DFT results

Li<sub>7</sub>Co (I4/mmm) by DFT (r2SCAN) => formation energy 0.14 eV per atom
Cu2MnGeS4 (I-4) by hybrid DFT (HSE06) => formation energy -0.64 eV per atom
In<sub>2</sub>ScTe<sub>2</sub>S<sub>2</sub> (Cm) by DFT (r2SCAN) => formation energy -0.92 eV per atom
PbZnAuCuSe<sub>4</sub> (I-4) by BEEF-vdW => formation energy -0.26 eV per atom